1. Li₃AgBi₄Zr₂O₈Se₄ in C222: DFT (r2SCAN) (remark: doubtful: the cell and its end members may not have kept one structure) energy of mixing from Li2Bi2ZrO4Se2 and Ag2Bi2ZrO4Se2 in the I4/mmm structure 2.171 meV/atom
2. LiAg₃Bi₄Zr₂O₈Se₄ in C222: MACE-MPA-0 (machine-learned potential) (remark: doubtful: the cell and its end members may not have kept one structure) energy of mixing from Li2Bi2ZrO4Se2 and Ag2Bi2ZrO4Se2 in the I4/mmm structure 0.410 meV/atom